Calculated properties

Ge1 Ru4 Si3 in P4/mmm, no. 123, Ga dopant on a Ge site, 1 in 4 | r²SCAN+SOC | density of states within about 0.4 eV of the Fermi level 0.160 states/eV per atom
As2 Ga1 In3 N2 in Amm2, no. 38, Cd dopant on a Ga site, 1 in 4 | PBEsol | density of states within about 0.4 eV of the Fermi level 0.206 states/eV per atom
hexagonal Pd2Ge in P-62m | PBEsol | density of states within about 0.4 eV of the Fermi level 0.237 states/eV per atom
Au1 Pd2 Pt9 in P4/mmm, no. 123, neutral Pd-on-Pt antisite defect (site 2 of 4), 24-atom cell | HSE06 | density of states within about 0.4 eV of the Fermi level 1.051 states/eV per atom
B4 Hf1 Ti2 in Immm, no. 71, Nb dopant on a Ti site, 1 in 10 | HISS | density of states within about 0.4 eV of the Fermi level 0.199 states/eV per atom
Ir1 O2 in P4_2/mnm, no. 136, Ru dopant on an Ir site, 1 in 8 | OFR2 | density of states within about 0.4 eV of the Fermi level 0.477 states/eV per atom
Ca2 Ir1 Pt3 Si4 in P-4m2, no. 115 | HISS | density of states within about 0.4 eV of the Fermi level 0.248 states/eV per atom
Sc2Rh5GaB2 in P4/mbm | optB86b-vdW | density of states within about 0.4 eV of the Fermi level 0.311 states/eV per atom
Fe5 Ga1 Ge1 Mn1 in Amm2, no. 38 | HSEsol | density of states within about 0.4 eV of the Fermi level 0.404 states/eV per atom | spin polarisation near the Fermi level -42.68 % | largest spin moment on one atom 3.418 μB
Fe3 Mn13 in Amm2, no. 38, Ni dopant on a Fe site (next to 2 Fe and 10 Mn), 1 in 6 | r²SCAN+rVV10 | density of states within about 0.4 eV of the Fermi level 0.715 states/eV per atom | spin polarisation near the Fermi level -55.11 % | net spin moment of the cell 113.1 μB | largest spin moment on one atom 3.857 μB
K2 O6 Ru1 Sc1 in Fm-3m, no. 225, Lu dopant on a Sc site, 1 in 4 | r²SCAN+SOC | density of states within about 0.4 eV of the Fermi level 0.398 states/eV per atom
Al1 Ca1 Zn1 in C2/m, no. 12, Au dopant on a Zn site, 1 in 12 | BEEF-vdW | density of states within about 0.4 eV of the Fermi level 0.482 states/eV per atom
N1 Ti1 | HSEsol | density of states within about 0.4 eV of the Fermi level 0.329 states/eV per atom
Ga8 Pt1 Y2 in P4/mmm, no. 123, neutral Ga vacancy (site 2 of 3), 33-atom cell | LDA | density of states within about 0.4 eV of the Fermi level 0.347 states/eV per atom
Al1 Pd3 Sc2 in P-3m1, no. 164, neutral Al-on-Pd antisite defect (next to 1 Al, 6 Pd and 7 Sc), 48-atom cell | r2SCAN | density of states within about 0.4 eV of the Fermi level 0.508 states/eV per atom
Fe2 Zr1 in I4_1/amd, no. 141, Sc dopant on a Zr site, under -1.5% of biaxial strain in the (001) plane, 1 in 8 | PBEsol | density of states within about 0.4 eV of the Fermi level 0.953 states/eV per atom | spin polarisation near the Fermi level -13.98 % | net spin moment of the cell 22.86 μB | largest spin moment on one atom 1.688 μB